amorphous SiO2 with 4.1 OH per nm², band of the C-C stretch of CH3 bonded to C (mixed with the N-C stretch of CH3 bonded to N; N-C stretch of CH2 bonded to C and N; the higher in wavenumber of 2 such; one mode per cell) at the reacting site after the step O-H* + (O)2Hf(NEtMe)2* → (O)3Hf(NEtMe)* + HNEtMe (earlier: Hf(NEtMe)4 binds at O-H and loses NEtMe as HNEtMe, then the grafted group loses NEtMe as HNEtMe to another O-H), 1.5 nm² cell by DFT-PBEsol (remark: one small patch, and a learned potential made the glass; the product may have lower forms) → mean length of the stretching bonds 1.521 Å